Simulation summary

Task: estimate the r2SCAN result for the (011) face of BaSr₂RhO₅ (Immm, No. 71).
Answer: ionization potential 2.5 eV

Q: What does r2SCAN give for Nb₃Mo₁₃ (Pm3̄m, No. 221)?
A: The volume is 16 Å³/atom.

Task: estimate the r2SCAN result for Pd₁₃Al₂ (P1̄, No. 2).
Answer: magnetic moment 0.0 μB/atom

Q: What does r²SCAN+rVV10 give for alpha-AlO(OH)?
A: The density is 3.41 g/cm³, the energy above competing phases is -22 meV/atom and the cohesive energy is 5.49 eV/atom.
Experimentally, it has a density of 3.41 g/cm³ (diaspore).

Task: estimate the r²SCAN+rVV10 result for the (011) face of PaZr₂ (Cmcm, No. 63).
Answer: work function 3.7 eV

Q: What does r2SCAN give for BiCd₂O₂(AsO₄) (Cmc2₁, No. 36)?
A: The volume is 14 Å³/atom.

Q: What does r²SCAN+U ΔSCF, scaled to measurement give for Gd₃CdAlS₇ (P6₃, No. 173)?
A: The estimated energy of Ce³⁺'s lowest 4f-5d absorption is 2.88 eV.

Task: estimate the r2SCAN result for In₂HfO₅ (Pnma, No. 62).
Answer: formation energy -2.5 eV/atom